DFT results

## HfTaPb5Te (space group #129)
r2SCAN+rVV10 results
spin polarisation of the current, negative for the minority spin: 0.0 %
root-mean-square Fermi velocity: 7.07 10⁵ m/s
lowest plasma frequency of any direction: 1.47 eV
resistivity times mean free path: 16.7 10⁻¹⁶ Ω m²
resistivity times mean free path, along the best axis: 11.6 10⁻¹⁶ Ω m²
resistivity times mean free path, along the worst axis: 139.2 10⁻¹⁶ Ω m²

## HfRhGe (space group #62)
r²SCAN results
spin polarisation of the current, negative for the minority spin: 0.0 %
lowest plasma frequency of any direction: 2.65 eV
highest plasma frequency of any direction: 3.36 eV
resistivity times mean free path: 16.9 10⁻¹⁶ Ω m²
resistivity times mean free path, along the best axis: 14.2 10⁻¹⁶ Ω m²
resistivity times mean free path, along the worst axis: 22.2 10⁻¹⁶ Ω m²

## RuGaAl (space group I4mm)
r²SCAN results
spin polarisation of the current, negative for the minority spin: 0.0 %
lowest plasma frequency of any direction: 0.73 eV
highest plasma frequency of any direction: 0.96 eV
resistivity times mean free path: 238.6 10⁻¹⁶ Ω m²
resistivity times mean free path, along the best axis: 185.0 10⁻¹⁶ Ω m²
resistivity times mean free path, along the worst axis: 279.1 10⁻¹⁶ Ω m²

## Sc3ZrIn2N2 (space group #156)
r²SCAN results
spin polarisation of the current, negative for the minority spin: 0.0 %
lowest plasma frequency of any direction: 1.23 eV
highest plasma frequency of any direction: 4.64 eV
resistivity times mean free path: 16.6 10⁻¹⁶ Ω m²
resistivity times mean free path, along the best axis: 11.5 10⁻¹⁶ Ω m²
resistivity times mean free path, along the worst axis: 129.0 10⁻¹⁶ Ω m²

## 1T-PdTe2
r2SCAN+rVV10 results
spin polarisation of the current, negative for the minority spin: 0.0 %
root-mean-square Fermi velocity: 7.84 10⁵ m/s
lowest plasma frequency of any direction: 5.17 eV
resistivity times mean free path: 13.7 10⁻¹⁶ Ω m²
resistivity times mean free path, along the best axis: 13.0 10⁻¹⁶ Ω m²
resistivity times mean free path, along the worst axis: 15.2 10⁻¹⁶ Ω m²

## MoMnRh2 (space group #139)
r²SCAN results
spin polarisation of the current, negative for the minority spin: 0.0 %
lowest plasma frequency of any direction: 3.86 eV
highest plasma frequency of any direction: 4.83 eV
resistivity times mean free path: 9.8 10⁻¹⁶ Ω m²
resistivity times mean free path, along the best axis: 8.9 10⁻¹⁶ Ω m²
resistivity times mean free path, along the worst axis: 12.7 10⁻¹⁶ Ω m²

## ScMo2Zn5C2 (space group #166)
r2SCAN+rVV10 results
spin polarisation of the current, negative for the minority spin: 0.0 %
root-mean-square Fermi velocity: 6.12 10⁵ m/s
lowest plasma frequency of any direction: 3.35 eV
resistivity times mean free path: 12.5 10⁻¹⁶ Ω m²
resistivity times mean free path, along the best axis: 10.3 10⁻¹⁶ Ω m²
resistivity times mean free path, along the worst axis: 21.6 10⁻¹⁶ Ω m²

## Na2Au (space group #140)
r²SCAN results
spin polarisation of the current, negative for the minority spin: 0.0 %